DFT results

tetragonal Cu₂InAlSe₄ (I4̄2m, no. 121), V_Al defect
functional: r²SCAN with HSE06 band edges
remark: further charges may be stable
unpaired electrons (charge 0): 3
unpaired electrons (charge -2): 1
unpaired electrons (charge -3): 0.00

orthorhombic Ba₂Ge₂Te₅ (Pna2₁, no. 33), I_Te defect, Wyckoff position 4a (0.08, 0.7, 0.55)
functional: r²SCAN+rVV10 with HSE06 band edges
unpaired electrons (charge +1): 0.00
unpaired electrons (charge 0): 1
unpaired electrons (charge -1): 0.00

orthorhombic Ti₃GeO₈ (C222, no. 21), Ti_Ge defect
functional: r²SCAN with HSE06 band edges
remark: Its formation energy is below zero at every Fermi level, so either the crystal takes up this defect in bulk, or a competing phase that would limit it isn't listed
unpaired electrons (charge +3): 1
unpaired electrons (charge +2): 0.00
unpaired electrons (charge 0): 0.00

rhombohedral Sr₆ScAl(BO₃)₆ (R3̄, no. 148), V_O defect, Wyckoff site 18f, x = 0.01, y = 0.26, z = 0.19
functional: r²SCAN with HSE06 band edges
unpaired electrons (charge +2): 0.00
unpaired electrons (charge 0): 0.00
unpaired electrons (charge -1): 1
unpaired electrons (charge -2): 0.00

SrSeO3 (P21/c), N on O's site, site 4e at 0.35 -0.06 0.77
functional: r²SCAN+rVV10 with HSE06 band edges
remark: further charges may be stable
unpaired electrons (charge +3): 0.00
unpaired electrons (charge +2): 1
unpaired electrons (charge 0): 1
unpaired electrons (charge -1): 0.00

CaB4O7 (Pmn21), interstitial B
functional: r²SCAN with HSE06 band edges
remark: further charges may be stable
unpaired electrons (charge +3): 0.00
unpaired electrons (charge +2): 1
unpaired electrons (charge +1): 0.00

orthorhombic BaSiN₂ (Cmce, no. 64), V_Si defect
functional: r²SCAN with HSE06 band edges
unpaired electrons (charge +4): 0.00
unpaired electrons (charge +3): 1
unpaired electrons (charge +2): 0.00
unpaired electrons (charge +1): 1
unpaired electrons (charge 0): 0.00
unpaired electrons (charge -3): 1

orthorhombic Li₂MgBr₄ (Cmmm, no. 65), V_Li defect
functional: r²SCAN with HSE06 band edges
remark: further charges may be stable
unpaired electrons (charge 0): 1
unpaired electrons (charge -1): 0.00